Within r²SCAN, Np3YSb4 (space group Pm-3m, cubic) is found to have an atomic volume of 32 A^3/atom.
Within GGA-PBEsol, ordered Cs0.5Rb0.5CdP (space group C2/m, monoclinic) (remark: doubtful: the gap is so narrow that the bands may be inverted) is found to have a hole effective mass mh* harmonically averaged over directions of 0.077 m₀.
Within GGA-PBEsol, ordered Ba1.5Sr0.5MgS2Br2 (space group Amm2, orthorhombic) is found to have a ΔE_mix vs. I4/mmm Ba2MgS2Br2 and I4/mmm Sr2MgS2Br2 of 1.361 meV per atom.
Within HSE06+D3(BJ), an ultrathin sheet of Pt3Ti2Se10 (space group C2/m, monoclinic) (N = 2 layers) is found to have an ionisation energy of 5.5 eV.
A Ti_Hf center in NbZrHfN3 (space group P-6m2, hexagonal) (substitution level 1/8) was studied in HSE, where its near-Fermi-level density of states (DOS, window half-width ≈ 0.4 eV) equals 0.158 states/eV per atom.
Within r2SCAN+D3(BJ)-ATM+SOC, a Ca_Au^× center in AuCaF4 (space group I4/mcm, tetragonal) (cell size N_atoms = 24) (remark: doubtful: the average over energy may be far from the value at the Fermi level itself, and can even change the other way) is found to have a near-Fermi-level density of states (DOS, window half-width ≈ 0.4 eV) of 0.335 states/eV per atom.
Within HSE, BiRuO4 (space group Cmcm, orthorhombic) is found to have a computed band gap of 0.0 eV.
Within GGA-PBEsol, a neutral Li vacancy in LiGaO2 (space group I-42d) (32-atom cell) is found to have a M_tot per cell of 1 Bohr magnetons and a largest on-site spin moment of 0.210 Bohr magnetons.
An Y_La center (next to 2 As, 1 P and 3 Se) in La8As3PSe4 (space group R-3m, rhombohedral) (substitution level 1/16) was studied in GGA-PBEsol, where its near-Fermi-level density of states (DOS, window half-width ≈ 0.4 eV) equals 0.423 states/eV per atom.
the K2HOBr (010) surface (space group P2_1/m, monoclinic) (8.4 Å slab) was studied in r²SCAN, where its computed Eg^dir equals 4.132 eV.
The (0001) surface of NpI3 (neptunium triiodide) (space group P6_3/m, hexagonal) (9.1 Å slab) was studied in r²SCAN (remark: not the ground state), where its ionisation energy equals 6.1 eV.
A Bi_Zn center in ZnSr2S3 (space group Pnma, orthorhombic) (substitution level 1/8) was studied in HSE (remark: doubtful: it includes the strain energy of another functional's geometry), where its substitutional energy equals 4.0 eV.
Within r²SCAN, a V_N^× center in ZnZr2N (space group P6_3/mmc, hexagonal) (cell size N_atoms = 32) is found to have a near-Fermi-level density of states (DOS, window half-width ≈ 0.4 eV) of 0.501 states/eV per atom.
Within r²SCAN, an Ir_Cu center in hexagonal delafossite CuScO2 (substitution level 1/8) is found to have a M_tot per cell of 2 Bohr magnetons.
The (100) surface of AuAgIn (space group P4/nmm) (8.9 Å film) was studied in r²SCAN (remark: doubtful), where its vacuum work function equals 4.3 eV.
A H_i^× center in LuLiTe2 (space group P-3m1, trigonal) (36-atom cell, μi = μi(pure element)) was studied in r²SCAN, where its defect formation energy equals 1.6 eV.